Task: estimate the r²SCAN+rVV10 result for FrSb in P212121, #19.
Answer: average partial charge on francium by Bader partitioning 0.70 e and average partial charge on antimony by Bader partitioning -0.70 e

Task: estimate the r²SCAN+U result for Tl3Cd2VF9 in P-3m1, #164.
Answer: average partial charge on thallium by Bader partitioning 0.88 e, average partial charge on cadmium by Bader partitioning 1.50 e, average partial charge on vanadium by Bader partitioning 1.62 e and average partial charge on fluorine by Bader partitioning -0.81 e

Task: estimate the r²SCAN+rVV10 result for Tl2InGaTe4 in I-42m, #121.
Answer: average partial charge on thallium by Bader partitioning 0.49 e, average partial charge on indium by Bader partitioning 0.82 e, average partial charge on gallium by Bader partitioning 0.70 e and average partial charge on tellurium by Bader partitioning -0.63 e

Q: What does r2SCAN meta-GGA give for Ra4Au3 in C2/m?
A: The average partial charge on radium by Bader partitioning is 1.07 e and the average partial charge on gold by Bader partitioning is -1.42 e.